rev-vdW-DF2 predicts that BaSrTi2O6 (Amm2) (-1% biaxial strain in the (010) plane) has a direction-averaged hole mass m$_{h}$ (harmonic mean) of 1.140 m₀.
DFT-r2SCAN predicts that W$_{2}$Mo$_{2}$S$_{3}$Te$_{5}$ (Pm) (remark: doubtful: it includes the strain energy of another functional's geometry) has an enthalpy of formation of -0.43 eV per atom.
DFT-PBE predicts that CeAgCuGe$_{2}$ (I$\bar{4}$m2) has a net magnetization of 0.14 μB/atom.
DFT-PBE predicts that a sheet of NbTe$_{2}$ has a frequency of the lowest Γ-point optical mode (negative values denote imaginary frequencies) of 102.1 cm^-1.
PET-OMAD-S (machine-learned potential) gives InGa$_{2}$NAs$_{2}$ (P3m1) a frequency of the lowest Γ-point optical mode (negative values denote imaginary frequencies) of 44.20 cm^-1.
DFT-PBEsol predicts that SrCd2As2 (P-3m1) (-2.4% biaxial strain in the (0001) plane) has a volume per atom of 24.3 Å³/atom.
DFT-PBEsol predicts that Fe$_{2}$PtPd$_{2}$Ni$_{3}$ (Pmm2) has a density of states within about 0.2 eV of the Fermi energy of 0.836 states/eV per atom, a spin polarization P close to the Fermi level of -59.72 % and a maximum site-projected spin moment of 3.100 Bohr magnetons.
SevenNet-l3i5 (machine-learned potential) gives Cs2Zn3N2S (P6/mmm) a frequency of the lowest Γ-point optical mode (negative values denote imaginary frequencies) of -174.6 cm^-1.